Calculated properties

With DFT-r2SCAN, we obtain for Ca2LiZn (Amm2) a density of 2.22 g/cm³, an energy above competing phases of 36 meV/atom, a cohesive energy of 1.91 eV/atom and a states at Fermi level of 0.71 per eV per atom. With DFT-r2SCAN, we obtain for CN2Nb3 (P6_3/mcm) a density of 8.16 g/cm³, an energy above competing phases of 34 meV/atom, a cohesive energy of 7.15 eV/atom and a states at Fermi level of 0.35 per eV per atom.